With PBEsol, we obtain for the ScInCrF₆ (100) surface [C2] (11.6 Å film) an IP of 4.88 eV.

With HSE06@PBE, we obtain for the rock salt NaH (001) surface (9.6 Å film) an IP of 4.91 eV.

Calculations on the Al₂BAs₃ (010) surface [Imm2] (5.7 Å film) with optPBE-vdW yield an IP of 4.69 eV.

With HSE06, we obtain for the Pb₃SeTe₂ (001) surface [P4/nmm] (18.8 Å film) an IP of 4.73 eV.

Calculations on an isolated sheet of HRhS₂ with LAK yield an IP of 5.83 eV.

With PBEsol, we obtain for the Ba₂Si (001) surface [Pnma] (10.0 Å film) an IP of 2.11 eV.

With rVV10, we obtain for an isolated sheet of BiSbTe₃ [Pmn2₁] (2 layers) an IP of 4.99 eV.

With HSE06, we obtain for the (100) surface of AmOCl [P4/nmm] (7.9 Å film) an IP of 5.52 eV.

Calculations on an isolated sheet of In₆TeS₂Se₃ [Cm] (1 layer) with HISS (remark: doubtful) yield an IP of 6.55 eV.

Calculations on a slab model of the (001) surface of ZrS₂ (about 13 Å thick, with Se for the outermost S) with r2SCAN yield an IP of 5.69 eV.

Calculations on the Ba₂Sn₃O₈ (110) surface [C2/m] (17.1 Å film) with LDA yield an IP of 5.22 eV.

Calculations on the (110) surface of Sr3PbTe4 [P4/mmm] (13.1 Å film) with PBEsol yield an IP of 4.63 eV.

Calculations on a sheet of InSiS3 with PBEsol+D3 yield an IP of 5.74 eV.

With HSE06, we obtain for the Pb₂SeTe (110) surface [P2/m] (11.5 Å film) an IP of 4.99 eV.

With HISS+SOC, we obtain for a (100) film of CsHSe (about 10 Å thick (on the ordered crystal's own axes), with Na for the outermost Cs) an IP of 5.87 eV.

Calculations on the (11-20) surface of Si3C [P-6m2] (8.5 Å film) with HSE06 yield an IP of 5.07 eV.

With PBEsol+D3(BJ), we obtain for Br substituting for I in a sheet of CaTlTeI (1 in 9) (remark: doubtful) an IP of 6.00 eV.

With LDA, we obtain for the CaP₄ (010) surface [P2₁/c] (7.7 Å film) an IP of 4.51 eV.

Calculations on the MgCdZn₂Te₄ (112̄0) surface [P3m1] (4.4 Å film) with LDA yield an IP of 5.88 eV.

Calculations on the YWN₃ (001) surface [Cmcm] (12.0 Å film) with EV93 yield an IP of 5.94 eV.

Calculations on the Cs₂KInCl₆ (110) surface [Fm3̄m] (11.5 Å film) with HSE06 yield an IP of 7.57 eV.

With r²SCAN+D3(BJ), we obtain for the Fr₃IrF₆ (110) surface [Fm3̄m] (13.6 Å film) (remark: doubtful: the cells may differ in a second way, such as a distortion that only some of them made, so their differences needn't come from the stated change) an IP of 3.58 eV.

Calculations on the (11-20) surface of LiLuTe2 [R-3m] (6.3 Å film) with PBEsol yield an IP of 4.40 eV.

With r2SCAN, we obtain for a slab model of the (110) surface of Cs₂NaTiCl₆ (about 11 Å thick, with F for the outermost Cl) an IP of 3.79 eV.

With r2SCAN, we obtain for the ScNbCo₂Sb₂ (010) surface [Pmn2₁] (8.4 Å film) an IP of 4.36 eV.

Calculations on the InBiTe₂ (112̄0) surface [R3m] (13.1 Å film) with HISS yield an IP of 4.88 eV.

With r2SCAN, we obtain for the KIrS₂ (112̄0) surface [R3m] (12.9 Å film) an IP of 3.43 eV.

With TASK, we obtain for the (100) surface of In2Ga2BAs5 [I-4m2] (7.9 Å film) an IP of 4.66 eV.

Calculations on the RbCu₂I₃ (100) surface [Pnma] (13.9 Å film) with SCAN+rVV10 yield an IP of 4.59 eV.

With r2SCAN, we obtain for a neutral Te vacancy (6-fold site) in a sheet of Te2Se (48-atom cell) (remark: doubtful) an IP of 5.75 eV.

With vdW-DF, we obtain for Se-site I (I_Se) (2-fold site) in a sheet of GaSe₂ (1 in 48) an IP of 4.62 eV.

With HSE12s, we obtain for an isolated sheet of PtSe₂ [R3̄m] (1 layer) an IP of 6.11 eV.